Calculated properties

According to GGA-PBE, orthorhombic Hf2Rh3Si2 in Pbam, No. 55 has a K0 of 198 GPa.

At the r²SCAN level, cubic YbLuMg2 in Fm-3m, No. 225 shows a K0 of 39 GPa.

At the r2SCAN+rVV10 level, monoclinic Tl2SrTa2O7 in C2/m, No. 12 shows a K0 of 92 GPa.

At the GGA-PBE level, Heusler LuPd2In in Fm-3m, No. 225 shows a K0 of 110 GPa.

At the r²SCAN level, cubic Re3Al in Fm-3m, No. 225 shows a K0 of 318 GPa.

According to r2SCAN+rVV10, Ba4PtN2 in P2/m has a K0 of 38 GPa.

At the r²SCAN level, KRhIrSb2 in P4/nmm shows a K0 of 44 GPa.

According to r2SCAN+rVV10, cubic thallium hexafluorosilicate in Fm-3m, No. 225 has a K0 of 30 GPa.